Computed values

When SrPbSiO4 [P212121] is calculated with HSE06, the electronic permittivity is 3.70, the refractive index is 1.92, the birefringence is 0.031, the reflectance below the gap is 0.100 and the electronic polarisability is 11.6 Å³ per formula unit.
When SiO2 [Imma] is calculated with HSE06, the electronic permittivity is 1.80, the refractive index is 1.34, the birefringence is 0.020, the reflectance below the gap is 0.021 and the electronic polarisability is 3.00 Å³ per formula unit. In the lab, SiO2 (amorphous) shows an electronic permittivity of 2.25. In the lab, SiO2 (amorphous, fused silica glass) shows a refractive index of 1.458 (at 589 nm). In the lab, SiO2 (phase not stated) shows a size of the birefringence of 0.009.
When K2Mn3(SO4)3(OH)2·2H2O [Cmc21] is calculated with HSE06, the electronic permittivity is 2.47, the refractive index is 1.57, the birefringence is 0.013, the reflectance below the gap is 0.049 and the electronic polarisability is 27.2 Å³ per formula unit.
When Ba2WN3 [P-1, triclinic] is calculated with r2SCAN, the electronic permittivity is 6.51, the ionic permittivity is 11.3, the refractive index is 2.55, the birefringence is 0.254, the reflectance below the gap is 0.191 and the electronic polarisability is 18.3 Å³ per formula unit.
We ran r2SCAN and r2SCAN+rVV10 on Tl2LaP2S7 [C2/m, monoclinic] (remark: has imaginary modes) and found that its electronic permittivity is 5.66, its refractive index is 2.38, its birefringence is 0.132, its reflectance below the gap is 0.167, its electronic polarisability is 43.8 Å³ per formula unit and its highest polar longitudinal frequency is 633 cm-1.
We ran HSE06 on MgCd3Te4 [Amm2, orthorhombic] and found that its electronic permittivity is 6.43, its refractive index is 2.54, its birefringence is 0.006, its reflectance below the gap is 0.189 and its electronic polarisability is 42.2 Å³ per formula unit.
When Pr2ThS5 [Pnma, orthorhombic] is calculated with r2SCAN, the electronic permittivity is 7.27, the ionic permittivity is 11.7, the refractive index is 2.70, the birefringence is 0.036, the reflectance below the gap is 0.211 and the electronic polarisability is 31.0 Å³ per formula unit.
We ran r2SCAN on RbC4N5 [P21/c] and found that its electronic permittivity is 2.40, its ionic permittivity is 1.57, its refractive index is 1.55, its birefringence is 0.248, its reflectance below the gap is 0.046 and its electronic polarisability is 13.1 Å³ per formula unit.
When Ag3In2GaSe6 [C2, monoclinic] is calculated with r2SCAN and r2SCAN+rVV10, the electronic permittivity is 8.15, the ionic permittivity is 2.88, the refractive index is 2.85, the birefringence is 0.020, the reflectance below the gap is 0.231 and the electronic polarisability is 53.5 Å³ per formula unit.
When La2CrO2Se2 [P-1, triclinic] is calculated with HSE06, the electronic permittivity is 6.26, the refractive index is 2.50, the birefringence is 0.227, the reflectance below the gap is 0.184 and the electronic polarisability is 21.5 Å³ per formula unit.
When LaYZn2As2O2 [P4mm, tetragonal] is calculated with r2SCAN, the electronic permittivity is 8.92, the ionic permittivity is 15.8, the refractive index is 2.99, the birefringence is 0.435, the reflectance below the gap is 0.248 and the electronic polarisability is 25.1 Å³ per formula unit.
We ran r2SCAN on BaNiN3 [C2/m] and found that its electronic permittivity is 6.92, its ionic permittivity is 4.58, its refractive index is 2.63, its birefringence is 1.047, its reflectance below the gap is 0.202 and its electronic polarisability is 15.2 Å³ per formula unit.
When K2CrO4 [Pnma] is calculated with r2SCAN, the electronic permittivity is 2.70, the ionic permittivity is 4.45, the refractive index is 1.64, the birefringence is 0.018, the reflectance below the gap is 0.059 and the electronic polarisability is 9.97 Å³ per formula unit. Experimentally, it has a refractive index of 1.7261 (tarapacaite, at 589 nm).
When NaSn2(AsO4)3 [R-3c] is calculated with r2SCAN (remark: has imaginary modes), the electronic permittivity is 2.91, the refractive index is 1.71, the birefringence is 0.019, the reflectance below the gap is 0.068, the electronic polarisability is 24.8 Å³ per formula unit and the highest polar longitudinal frequency is 1036 cm-1.
When AgNb(PO4)2 [C2/m, monoclinic] is calculated with r2SCAN, the electronic permittivity is 3.31, the ionic permittivity is 6.86, the refractive index is 1.82, the birefringence is 0.098, the reflectance below the gap is 0.084 and the electronic polarisability is 18.8 Å³ per formula unit.
When clinopyroxene CaZnGe2O6 is calculated with HSE06, the electronic permittivity is 3.31, the refractive index is 1.82, the birefringence is 0.040, the reflectance below the gap is 0.084 and the electronic polarisability is 12.4 Å³ per formula unit.
When PbCo2(HPO3)3 [Cm, monoclinic] is calculated with r2SCAN+U and HSE06, the electronic permittivity is 3.19, the ionic permittivity is 11.8, the refractive index is 1.79, the birefringence is 0.044, the reflectance below the gap is 0.080 and the electronic polarisability is 21.0 Å³ per formula unit.
We ran HSE06 on MgAlCrO4 spinel [Imma, orthorhombic] and found that its electronic permittivity is 3.43, its refractive index is 1.85, its birefringence is 0.112, its reflectance below the gap is 0.089 and its electronic polarisability is 7.41 Å³ per formula unit.
When Ba5Cr3O12F [P63, hexagonal] is calculated with HSE06, the electronic permittivity is 3.26, the refractive index is 1.81, the birefringence is 0.022, the reflectance below the gap is 0.082 and the electronic polarisability is 37.8 Å³ per formula unit.
When Ba2Mn2As2O [C2/m, monoclinic] is calculated with r2SCAN and PBEsol+U, the electronic permittivity is 9.11, the ionic permittivity is 9.79, the refractive index is 3.02, the birefringence is 0.141, the reflectance below the gap is 0.252 and the electronic polarisability is 28.2 Å³ per formula unit.
When MnGe(SO4)3 [R3c, rhombohedral] is calculated with HSE06, the electronic permittivity is 2.58, the refractive index is 1.61, the birefringence is 0.009, the reflectance below the gap is 0.054 and the electronic polarisability is 18.0 Å³ per formula unit.
When AgIn5Se4S4 [P-42m, tetragonal] is calculated with r2SCAN and r2SCAN+rVV10, the electronic permittivity is 6.58, the ionic permittivity is 3.89, the refractive index is 2.56, the birefringence is 0.019, the reflectance below the gap is 0.193 and the electronic polarisability is 58.1 Å³ per formula unit.
When Na2Se2 (sodium diselenide) [P63/mmc, hexagonal] is calculated with HSE06, the electronic permittivity is 4.57, the refractive index is 2.14, the birefringence is 0.473, the reflectance below the gap is 0.131 and the electronic polarisability is 12.8 Å³ per formula unit.
We ran HSE06 on BaTi2O5 (barium dititanate) [Pnma, orthorhombic] and found that its electronic permittivity is 4.04, its refractive index is 2.01, its birefringence is 0.007, its reflectance below the gap is 0.113 and its electronic polarisability is 13.2 Å³ per formula unit.
We ran r2SCAN on NaScS2 [R-3m, rhombohedral] and found that its electronic permittivity is 5.47, its ionic permittivity is 8.78, its refractive index is 2.34, its birefringence is 0.405, its reflectance below the gap is 0.161 and its electronic polarisability is 11.5 Å³ per formula unit.
We ran HSE06 on Na2Mn2O3 [P43212, tetragonal] and found that its electronic permittivity is 3.45, its refractive index is 1.86, its birefringence is 0.008, its reflectance below the gap is 0.090 and its electronic polarisability is 10.1 Å³ per formula unit.
When Er2SiO4Se [Pbcm, orthorhombic] is calculated with r2SCAN, the electronic permittivity is 4.75, the ionic permittivity is 13.9, the refractive index is 2.18, the birefringence is 0.029, the reflectance below the gap is 0.138 and the electronic polarisability is 14.5 Å³ per formula unit.
We ran HSE06 on cubic strontium titanate and found that its electronic permittivity is 5.08, its refractive index is 2.25, its birefringence is 0.000, its reflectance below the gap is 0.148 and its electronic polarisability is 8.20 Å³ per formula unit. When SrTiO3 (Pm-3m) is measured, the electronic permittivity is 6.2 (from n squared) and the refractive index is 2.38 (cubic perovskite, single crystal, n0). When SrTiO3 (phase not stated) is measured, the size of the birefringence is 0.0024 (single crystal, fully 18O-substituted, approximate low-temperature maximum, under 1.40 kV/cm along [110], rotating analyzer).
When Li2Cu2TeO6 [C2/m] is calculated with HSE06, the electronic permittivity is 3.60, the refractive index is 1.90, the birefringence is 0.378, the reflectance below the gap is 0.096 and the electronic polarisability is 13.1 Å³ per formula unit.
We ran r2SCAN and HSE06 on Cu2V2O7 (copper pyrovanadate) [P-1, triclinic] and found that its electronic permittivity is 4.45, its ionic permittivity is 5.71, its refractive index is 2.11, its birefringence is 0.145, its reflectance below the gap is 0.127 and its electronic polarisability is 17.0 Å³ per formula unit. In experiments on Cu2V2O7 (β, C2/c), the refractive index is 2.055 (at 589 nm).
We ran r2SCAN and r2SCAN+rVV10 on LiY(BH4)4 (lithium yttrium borohydride) [P-42m, tetragonal] and found that its electronic permittivity is 2.52, its ionic permittivity is 1.51, its refractive index is 1.59, its birefringence is 0.073, its reflectance below the gap is 0.052 and its electronic polarisability is 16.7 Å³ per formula unit.
We ran r2SCAN on La2N2S [C2/c, monoclinic] and found that its electronic permittivity is 8.39, its ionic permittivity is 17.9, its refractive index is 2.90, its birefringence is 0.208, its reflectance below the gap is 0.237 and its electronic polarisability is 16.3 Å³ per formula unit.